HSE06 hybrid DFT predicts that AgAl3As2Te2 [P-4m2] has a calculated bandgap of 1.57 eV.

r2SCAN+U gives V$_{3}$CaO$_{5}$ [P2$_{1}$/m] a calculated bandgap of 0.41 eV.

G0W0 with spin-orbit coupling predicts that ZrCaO$_{3}$ [R3c] has a calculated bandgap of 6.70 eV.

HSE06 hybrid DFT gives RhBO$_{3}$ [R$\bar{3}$c] a calculated bandgap of 3.14 eV.

DD-RSH-CAM with spin-orbit coupling gives InZn$_{2}$AgTe$_{4}$ [I$\bar{4}$2m] a calculated bandgap of 1.60 eV.

HSE06 hybrid DFT gives CuGePS [Pca2$_{1}$] a calculated bandgap of 1.28 eV.

r2SCAN+rVV10 predicts that Pd$_{5}$Mg$_{4}$Sb$_{4}$ [R3m] has a calculated bandgap of 0.00 eV.

HSE06 hybrid DFT gives MgCu$_{2}$SiTeSe$_{3}$ [Cm] a calculated bandgap of 1.79 eV.

HSE06 hybrid DFT predicts that BaAg2SiS4 [I-42m] has a calculated bandgap of 2.02 eV. In experiments on it, the band gap is 2.2 eV (tetragonal).

PBE0 predicts that MgAl2GeN4 [I-42m] has a calculated bandgap of 5.46 eV.

GW (G₀W₀@HSE06) predicts that Hg2CdSe3 [Cc] (start: HSE06) has a calculated bandgap of 0.47 eV.

HSE06 hybrid DFT gives ScGaTe3 [Cmc21] a calculated bandgap of 0.86 eV.